Computed values

ωB97X-D3(BJ) predicts that the ligand-exchange pathway from BBr<sub>3</sub> + Al(C<sub>2</sub>H<sub>5</sub>)<sub>3</sub> to BBr<sub>2</sub>CH<sub>2</sub>CH<sub>3</sub> + Al(C<sub>2</sub>H<sub>5</sub>)<sub>2</sub>Br in the gas phase has a B-Br distance (reacting bond in the first reactant) of 1.89 Å, a B-Br Mayer bond order (reacting bond in the first reactant) of 1.38, a Hirshfeld charge on the B in the first reactant of 0.09 e, a Al-C distance (reacting bond in the second reactant) of 1.96 Å, a Al-C Mayer bond order (reacting bond in the second reactant) of 1.03 and a Hirshfeld charge on the Al in the second reactant of 0.57 e.